Simulation summary

| crystal | space group | system | theory | remark | formation energy [eV] |
|---|---|---|---|---|---|
| Hf3TiS4Se4 | P-3m1 | neutral O interstitial, 36-atom cell, from the pure elements | r2SCAN+D3(BJ) | doubtful | -1.50 |
| Ti3SiCN | P-3m1, trigonal | neutral N vacancy defect (Vac_N), 48-atom cell, from the pure elements | r2SCAN meta-GGA | - | 3.73 |
| ordered Sn0.3Ge0.3Si0.4 | Cm, monoclinic | neutral Ge self-interstitial (Ge_i), 30-atom cell, from the pure elements | OFR2 | doubtful: it includes the strain energy of another functional's geometry | 3.14 |
| HfTi3O8 | Cm | neutral O vacancy (site 5 of 8), 36-atom cell, from the pure elements | HSE06 hybrid DFT | doubtful: it includes the strain energy of another functional's geometry | 6.22 |
| Ge3SiC4 | P-6m2 | neutral Si-on-Ge antisite (site 2 of 2), 32-atom cell, from the pure elements | HSE06+D3(BJ) | doubtful: it includes the strain energy of another functional's geometry | -1.09 |
| Ti5TaSb2 | P-4m2 | neutral Ti-on-Ta antisite, 32-atom cell, from the pure elements | r2SCAN meta-GGA | - | -0.44 |
| Tl2HgSe2 | P21/c, monoclinic | neutral Se vacancy defect (Vac_Se), 30-atom cell, from the pure elements | GAM | doubtful: it includes the strain energy of another functional's geometry | 0.16 |
| LaPdTl | P31m, trigonal | neutral N in an interstitial position (N_i), 27-atom cell, from the pure elements | r2SCAN meta-GGA | - | -0.65 |
| Ta2NbWSi8 | P2/m, monoclinic | neutral Ta vacancy defect (Vac_Ta) (site 1 of 2), 24-atom cell, from the pure elements | DFT (PBEsol) | - | 4.46 |
| La2Ni4AgP3 | P-4m2 | neutral Ni interstitial, 30-atom cell, from the pure elements | r2SCAN meta-GGA | - | 1.09 |
| Ti8Ta2C5 | P-1, triclinic | neutral Ti vacancy defect (Vac_Ti) (site 2 of 4), 30-atom cell, from the pure elements | DFT (PBEsol) | - | 4.82 |
| BaPdRhGe2 | I-4m2 | neutral H interstitial, 25-atom cell, from the pure elements | HSE06 hybrid DFT | doubtful: it includes the strain energy of another functional's geometry | 0.46 |